When the reaction C4H12NOSi* + H2O → C4H13NOSi + OH* at a full inhibitor layer of bis(dimethylamino)dimethylsilane (bound by SiMe2(NMe2)2 + H* → SiC4H12N* + C2H7N; 3.1 per nm²) on amorphous Ta2O5 surface bearing 4.7 OH groups per nm² (lateral cell area: 1.27 nm²) is calculated with r2SCAN+rVV10 (remark: one patch of a glass that a learned potential made; the slab has a lower form), the length of the new O-Ta bond in the product is 1.93 Å.